Calculated properties

elementary step cyclo[CH(SiCl3)CHCHCHCH]* → cyclo[CH(SiCl2)CHCHCHCH]* + Cl* on Si-terminated HfSi (210), axes b < c < a; rev-vdW-DF2; transition-state Cl–Si bond length for the bond being broken 2.15 angstrom; magnitude of the imaginary frequency at the transition state in the rigid-slab approximation 95 cm-1; Bader charge on the adsorbate in the transition state (net) -0.86 e; ZPE correction to the forward barrier -0.05 eV